DFT results

- Pt7Cu (Fm-3m, No. 225): r2SCAN meta-GGA rms displacement along one axis at 298 K (Pt) 0.071 Å, rms displacement along one axis at 298 K (Cu) 0.090 Å
- ZnBeTe2 (Pmn2_1, No. 31): r2SCAN+rVV10 rms displacement along one axis at 298 K (Zn) 0.112 Å, rms displacement along one axis at 298 K (Be) 0.107 Å, rms displacement along one axis at 298 K (Te) 0.092 Å
- YSb3O9 (P2_1/m, No. 11): r2SCAN meta-GGA rms displacement along one axis at 298 K (Y) 0.063 Å, rms displacement along one axis at 298 K (Sb) 0.052 Å, rms displacement along one axis at 298 K (O) 0.075 Å
- magnesite (MgCO3): r2SCAN meta-GGA rms displacement along one axis at 298 K (Mg) 0.074 Å, rms displacement along one axis at 298 K (C) 0.067 Å, rms displacement along one axis at 298 K (O) 0.078 Å